When the reaction Mg-O + HCl → Mg-Cl + H-O of one molecule with one Mg-O bond in amorphous MgSiO3 (at one 3.71 Å bond picked for a low transition state, with the attacked Mg bonded to 5 O, and the leaving O to 2 Si and 1 Mg at angles of 66°, 116° and 143° to the bond, before the molecule comes) is calculated with r²SCAN+rVV10 (remark: a learned potential made the glass), the net atomic charge on the attacked Mg (Bader) is 1.71 e and the Bader charge of the leaving oxygen is -1.68 e.